Computed values

According to r2SCAN+rVV10, the ligand transfer F* + Hacac → acac* + HF, which hands acac to a top Sr atom (originally bonded to 7 F) on SrF2 surface with (111) orientation (1.29 nm² cell) (remark: the saddle may be that of another motion) has an interatomic O-Sr distance in the activated complex (bond made by the reaction) of 3.22 Å, an interatomic H-F distance in the activated complex (bond made by the reaction) of 0.94 Å, a r(H-O) at the TS, bond broken of 2.26 Å and a lower bound on the imaginary-mode wavenumber of the transition state of 174 cm⁻¹.